Simulation summary

| formula | space group | system | method | remark | result |
|---|---|---|---|---|---|
| Cd4SSe3 | R3m | - | Stillinger-Weber (force field) | without LO-TO splitting | maximum zone-center phonon frequency (no LO-TO splitting) 359 cm⁻¹ |
| Hg2Zn2Se3Te | Cm | -1.2% biaxial strain in the (001) plane | r²SCAN | - | calculated minimum vertical band gap 0.217 eV |
| Ta3W6NbMo2 | Immm | - | HSE | - | density of states within about 0.4 eV of the Fermi energy 0.414 states/eV per atom |
| BaSrFe2Rh2P4 | C222 | - | r²SCAN | - | mean Sr–neighbor distance (22 nearest neighbors) 3.608 angstrom |